Fe(NH3)(OH)(H2O)4²⁺ (aq), octahedral structure, 2S + 1 = 6; B3LYP-D4/C-PCM with no outer waters; maximum harmonic vibrational wavenumber: 3813 1/cm
aqueous [La(NH2OH)(H2O)7]³⁺, dodecahedral, singlet, ligand bound by 1 O on N, protonated at amine N; ligand, in any protonation state: hydroxylamine; B3LYP-D4/C-PCM with no outer waters; maximum harmonic vibrational wavenumber: 3842 1/cm
aqueous [Au(C3H3O4)(OH)(H2O)2]⁺, square planar, singlet, ligand bound by 1 carboxyl O, protonated at carboxyl O; ligand, in any protonation state: malonate; B3LYP-D4/C-PCM with no outer waters; maximum harmonic vibrational wavenumber: 3737 1/cm
aqueous [Ru(NH3)2(OH)(H2O)3]⁺, octahedral, singlet; B3LYP-D4/C-PCM with no outer waters; maximum harmonic vibrational wavenumber: 3823 1/cm